Crystal; Space group; Case; Functional; Remark; Result
Nb2CS2; R-3m; -; LDA; -; density of states within about 0.4 eV of the Fermi level 0.292 states/eV per atom
Cl12 Cs1 Pt2 Rb3; P-4m2, tetragonal; -; r²SCAN; -; energy of formation -1.50 eV/atom
Hg3 Se2 Te2 Zn1; P1, triclinic; neutral point defect Te_Zn, 32-atom cell, from the pure elements; PBEsol; -; defect formation energy 2.02 eV
BeCd4Se2Te3; Cm; -; HSE06@PBE; -; theoretical band gap 1.32 eV
Al1 N3 Sc2(001) slab; Immm, orthorhombic; 9.2 Å film; LAK; -; electron affinity 2.40 eV
hexagonal GaN; -; point defect Zn_Ga, 1 in 18; MACE-MPA-0 (machine-learned potential); -; substitution energy 1.13 eV
L12 Pt3Fe; Pm-3m, cubic; neutral point defect V_Pt, 32-atom cell, Fe-rich; SevenNet-0 (machine-learned potential); -; defect formation energy 0.99 eV
In2 Sr1; -; (10-10)-oriented film, about 9 Å thick, with Hg for the outermost In; PBE; doubtful; density of states within about 0.2 eV of the Fermi level 0.719 states/eV per atom
CoV2O6; C2/m; neutral F interstitial, 27-atom cell; PBEsol; -; largest spin moment on one atom 2.494 μB
Al1 Nb4 Te8(001) slab; F-43m, cubic; 5.6 Å film; revPBE; -; work function 4.67 eV
Br6 Sn1 Zn1; R3, rhombohedral; -; PBE+D3(BJ); -; "lattice constant a 6.587 Å; lattice constant c 18.77 Å; density 4.686 g/cm³; mean distance to the nearest neighbour 2.630 Å; mean spacing of the layers 6.257 Å"
Cr1 Mo3 N4; P-3m1, trigonal; -; SevenNet-l3i5 (machine-learned potential); -; bulk modulus 347 GPa